With HSE06, we obtain for a Sb substitutional on Te in LiVO2(TeO3) [P2_12_12_1] an ε(+/-) − Ev of 1.85 eV and an Ec − ε(+/-) of 2.17 eV.
With r2SCAN+rVV10, we obtain for Ba2S [P4/nmm] a calculated monolayer bandgap Eg of 0.00 eV.